Computed values

[r²SCAN-D4//ωB97X-D3(BJ)] neutral loss of NH3 on electron ionization of gaseous Ni(CO)2(NH3) (products: Ni(CO)2⁺ + NH3 + 2 e⁻) (remark: not checked against measurements; the double hybrid and the other functionals disagree): thermodynamic threshold energy at 0 K = 9.42 eV
[rev-vdW-DF2] the reaction Ru(PhEt)(chd)* → Ru(PhEt)* + chd* on Ru(0001) precovered with 7.5 NH per nm², 1.59 nm² cell, PhEt: ethylbenzene, chd: 1,3-cyclohexadiene (remark: DFT didn't follow the whole path): Ru-C bond length in the transition state (breaking bond) = 2.49 Å, ν_imag of the transition state (magnitude, slab frozen) = 69 1/cm, net Bader charge of the adsorbate at the transition state = 0.52 e, E_ZPE(TS) − E_ZPE(IS) = -0.08 eV